First-principles data

Crystal, Space group, Case, Method, Remark, Result
α-aluminum oxide, R-3c, "Mg_{Al}–Zn_{Al} center, charge -1, spin 1/2, about C1 symmetry, nucleus: O with 3 Al at 1.83 to 1.94 Å and 1 Zn at 1.92 Å, 3.92 Å from the atom with the most spin", r²SCAN on HSE06 geometries, "HSE06, which gave the structure, may spread the hole too far; in a test radical the isotropic part was over 25% off the all-electron value", isotropic ¹⁷O HFCC -22.6 MHz; anisotropic ¹⁷O hyperfine coupling constant b (A∥ = a + 2b) -15.9 MHz
monoclinic ZrO2, P21/c, "Si on Zr's site next to Ta on Zr's site, charge 0, spin 1/2, about C1 symmetry, nucleus: O with 3 Zr at 2.07 to 2.17 Å, 2.8 Å from the atom with the most spin", r²SCAN on HSE06 geometries, this charge is never the stable one; in a test radical the isotropic part was over 25% off the all-electron value, isotropic ¹⁷O HFCC -28.9 MHz; anisotropic ¹⁷O hyperfine coupling constant b (A∥ = a + 2b) -2.68 MHz
orthorhombic HfO2 (hafnia), Pca21, "La_{Hf}–Y_{Hf} center, charge -1, spin 1/2, about C1 symmetry, nucleus: O with 1 Hf at 2.06 Å, 1 O at 2.12 Å, 1 Y at 2.23 Å and 1 La at 2.29 Å, with the most spin", HSE06, this charge is never the stable one; the electron may be partly the host's own, isotropic ¹⁷O HFCC -57.2 MHz; anisotropic ¹⁷O hyperfine coupling constant b (A∥ = a + 2b) -91.6 MHz; ¹⁷O NQCC -9.79 MHz; ηQ 0.14; local spin population from Voronoi analysis 0.560 electrons; s-projected spin magnetization within the atom's PAW sphere 0.011 electrons